According to LDA, LiO₈ (C2/m, No. 12) has a cell volume per atom of 9 Å³/atom. According to SevenNet-l3i5 (machine-learned potential), Zn2SnGeSb4 (I-4) has a cell volume per atom of 31 Å³/atom. At the PBEsol level, Ga₂AlLi₃O₆ (P-31m, No. 162) shows a cell volume per atom of 9 Å³/atom. According to PET-OMat-S (machine-learned potential), ZnMg₃O₄ (C2/m, No. 12) (at 1.5 GPa) has a cell volume per atom of 10 Å³/atom. According to r2SCAN, Sn₂MgSe₂Te (P3m1, No. 156) has a cell volume per atom of 27 Å³/atom. At the r2SCAN level, Ga₃InSb₄ (P3m1, No. 156) shows a cell volume per atom of 30 Å³/atom. At the r²SCAN+D3(BJ) level, Zn₂CsBO₃Cl₂ (R32, No. 155) shows a cell volume per atom of 23 Å³/atom. At the PBEsol level, Ba₂SiSe₅ (Cm, No. 8) shows a cell volume per atom of 30 Å³/atom.